DFT results

Within r2SCAN, Lu2Si2O7 (P21/c) is found to have an average distance from the Lu site to its 6 nearest neighbors of 2.228 Å.